| compound | space group | functional | remark | result |
|---|---|---|---|---|
| Y2In2BN5 | R-3m | HISS | doubtful: the cell is unstable against strain in DFT | C$_{11}$ 72.11 GPa; C$_{12}$ 442.6 GPa; C$_{13}$ 120.8 GPa; C$_{33}$ 370.2 GPa; C$_{44}$ 53.99 GPa |
| Ge$_2$Pt$_6$S | P$\bar{6}$2m | MACE-MPA-0 (machine-learned potential) | doubtful: it relaxed to a cell whose proportions differ from the given one's by over 8% | C$_{11}$ 180.9 GPa; C$_{12}$ 229.4 GPa; C$_{13}$ 156.8 GPa; C$_{33}$ 171.2 GPa; C$_{44}$ 13.45 GPa |
| Nb$_3$Zn | Pm$\bar{3}$m | DFT-HSE06 | doubtful: the cell is unstable against strain in DFT | C$_{11}$ 33.15 GPa; C$_{12}$ 228.1 GPa; C$_{44}$ 17.38 GPa |
| BiCd$_4$ | P$\bar{3}$m1 | PET-OMat-S (machine-learned potential) | - | C$_{11}$ 31.82 GPa; C$_{12}$ 38.96 GPa; C$_{13}$ 35.47 GPa; C$_{33}$ 65.64 GPa; C$_{44}$ 2.56 GPa |
| AsCuNa$_2$S$_4$ | I$\bar{4}$2m | HSEsol | doubtful: the cell is unstable against strain in DFT | C$_{11}$ 51.39 GPa; C$_{12}$ 38.73 GPa; C$_{13}$ 30.54 GPa; C$_{33}$ 78.49 GPa; C$_{44}$ -3.91 GPa |
| Ag$_2$In$_2$Sb | P$\bar{3}$m1 | MACE-MPA-0 (machine-learned potential) | - | C$_{11}$ 52.13 GPa; C$_{12}$ 44.83 GPa; C$_{13}$ 38.30 GPa; C$_{33}$ 47.05 GPa; C$_{44}$ 10.83 GPa |
| CuYGeS4 | I-4 | DFT-r2SCAN | doubtful: it relaxed to a cell whose proportions differ from the given one's by over 8% | C$_{11}$ 74.76 GPa; C$_{12}$ 29.83 GPa; C$_{13}$ 21.91 GPa; C$_{33}$ 17.02 GPa; C$_{44}$ 16.21 GPa |
| F$_6$HgNaRb | P312 | DFT-PBEsol | doubtful: two programs disagree under PBEsol | C$_{11}$ 15.88 GPa; C$_{12}$ 36.07 GPa |
| strontium zinc oxide (SrZnO$_2$) | R$\bar{3}$m | DFT-PBEsol | doubtful: the cell is unstable against strain in DFT | C$_{11}$ 156.1 GPa; C$_{12}$ 138.5 GPa; C$_{13}$ 81.69 GPa; C$_{33}$ 209.8 GPa; C$_{44}$ 40.39 GPa |
| In2B2P3As | R3m | DFT (LDA) | doubtful: the cell is unstable against strain in DFT | C$_{11}$ 104.5 GPa; C$_{12}$ 42.84 GPa; C$_{13}$ 77.89 GPa; C$_{33}$ 185.1 GPa; C$_{44}$ -2.49 GPa |
| Bi$_3$CdN | Pm$\bar{3}$m | MACE-MPA-0 (machine-learned potential) | - | C$_{11}$ 107.9 GPa; C$_{12}$ 52.07 GPa; C$_{44}$ -4.11 GPa |
| HfCdNAs | R-3m | PET-OMat-S (machine-learned potential) | - | C$_{11}$ 139.6 GPa; C$_{12}$ 102.7 GPa; C$_{13}$ 58.78 GPa; C$_{33}$ 135.8 GPa; C$_{44}$ -138.1 GPa |
| La$_2$MgY | P4/mmm | PET-OMAD-S (machine-learned potential) | doubtful: it relaxed to a cell whose proportions differ from the given one's by over 8% | C$_{11}$ 54.08 GPa; C$_{12}$ 9.91 GPa; C$_{13}$ 25.16 GPa; C$_{33}$ 38.31 GPa; C$_{44}$ 15.71 GPa |
| Ge$_2$Pt$_2$Rh | P$\bar{3}$m1 | SevenNet-l3i5 (machine-learned potential) | doubtful: the cell is unstable against strain in DFT | C$_{11}$ 115.0 GPa; C$_{12}$ 92.43 GPa; C$_{13}$ 128.3 GPa; C$_{33}$ 188.5 GPa; C$_{44}$ -44.43 GPa |
| AsO$_2$Sc$_2$ | I4/mmm | SevenNet-l3i5 (machine-learned potential) | - | C$_{11}$ 94.50 GPa; C$_{12}$ 28.52 GPa; C$_{13}$ 35.61 GPa; C$_{33}$ 135.1 GPa; C$_{44}$ -26.52 GPa |
| Sr2AlNbO6 | I4/m | DFT-PBEsol | - | C$_{11}$ 326.4 GPa; C$_{12}$ 85.67 GPa; C$_{13}$ 120.2 GPa; C$_{33}$ 310.9 GPa |